compound & space group & theory & remark & calculated band gap [eV] & lab value \\
\hline
Sc$_{2}$ZrZn & P4/mmm & r2SCAN & - & 0.0 & - \\
Ba$_{2}$Cu$_{2}$TeSeF$_{2}$ & P4mm & HSE06 & - & 2.2 & - \\
LiGdPtSn & F-43m & HSE06 & - & 1.0 & - \\
Ca$_{2}$Rh$_{3}$IrSb$_{4}$ & P-4m2 & HSE06 & - & 0.0 & - \\
RaWN3 & C2/m & r2SCAN & - & 1.5 & - \\
Mn$_{3}$Fe$_{3}$(PO$_{4}$)$_{4}$ & P2$_{1}$ & HSE06 & - & 4.0 & - \\
MgIn6Ga & P4/mmm & r2SCAN & - & 0.0 & - \\
tetragonal calcium titanate perovskite & - & HSE06 & - & 3.8 & CaTiO3 (Pnma): band gap = 3.4 eV \\
Ag$_{4}$BeF$_{6}$ & Cc & HSE06 & - & 2.3 & - \\
C$_{16}$H$_{13}$ClOS & Cc & HSE06 & - & 2.5 & - \\
LuUO$_{4}$ & R-3m & HSE06 & - & 2.7 & - \\
Li$_{2}$(N$_{2}$H$_{4}$)(BH$_{4}$)$_{2}$ & P2$_{1}$2$_{1}$2$_{1}$ & HSE06 & - & 7.7 & - \\
Zn$_{4}$CrSe$_{5}$ & Cm & r2SCAN & - & 0.0 & - \\
Fr$_{4}$CuSi$_{2}$O$_{7}$ & P-1 & HSE06 & - & 3.7 & - \\
RbTl5Cl6 & C2/m & HSE06 & - & 3.6 & - \\
Tl$_{3}$PrTm$_{2}$Se$_{6}$ & C2/m & r2SCAN+rVV10 & 4f levels left out & 1.4 & - \\
FrPt$_{2}$S$_{3}$ & R-3m & HSE06 & - & 2.2 & - \\
La$_{6}$Bi$_{3}$SbAs$_{2}$ & C2/m & r2SCAN+rVV10 & - & 0.0 & - \\
UHo$_3$Rb$_3$S$_8$ & R-3m & HSE06 & 4f levels left out & 2.8 & - \\
RbSrMnCl$_{5}$ & C2/c & r2SCAN+U+rVV10 & - & 4.7 & - \\
CaCu$_{2}$S$_{2}$ & P-3m1 & HSE06 & - & 2.4 & - \\
B6P & R-3m & HSE06 & - & 3.2 & band gap = 3.3 eV (boron carbide type, 300 K, indirect, E perpendicular to c, optical absorption) \\
Ce$_{2}$GeCl$_{2}$ & P-3m1 & HSE06 & - & 0.6 & - \\
LiCd$_{4}$Ge$_{5}$O$_{14}$(OH) & P-1 & r2SCAN & - & 2.6 & - \\